Simulation summary

Formula  Symmetry  Case  Functional  Result
Mo6PtIr  Pm-3  -  GGA-PBEsol  density of states within about 0.2 eV of the Fermi level 1.205 states/eV per atom; shear modulus (Hill average) 99.95 GPa; Young's modulus (Hill average) 269.7 GPa; elastic constant C11 532.9 GPa; elastic constant C12 179.7 GPa; elastic constant C44 66.96 GPa
Al₂B  P3̄m1, #164  -  WC  density of states within about 0.2 eV of the Fermi level 0.267 states/eV per atom
Ta₄AlW₅  P4/mmm, #123  -  LDA (VWN)  density of states within about 0.2 eV of the Fermi level 0.726 states/eV per atom
Ca₃AlO  Pm3̄m, #221  +1% strain along the [110] axis, no transverse cell relaxation  HSE03  density of states within about 0.2 eV of the Fermi level 0.542 states/eV per atom; energy relative to the unstrained cell 0.816 meV/atom; uniaxial stress, positive in tension 1.128 GPa